## bare Ir(111), surface Ir atom (bonded to 9 Ir, and to N of the adsorbate; 0.2 Å above the adsorbate-free surface's top heavy atom; one of 3 alike) beside intact adsorbed Ta(NtBu)(NEt2)3, coverage 0.63 per nm²
r²SCAN ΔSCF on r²SCAN+rVV10 geometries results
remark: its lab check passed, but had no case like this
binding energy of the Ir 4f7/2 photoemission line (zero at the Fermi level, calibrated using one measured line): 60.61 eV
Ir 4f7/2 chemical shift referenced to the substrate's own Ir 4f7/2 line: -0.20 eV
initial-state Ir 4f7/2 chemical shift referenced to the substrate signal: -0.30 eV
Ir 4f7/2 XPS shift due to final-state effects, measured from the substrate's own peak: 0.10 eV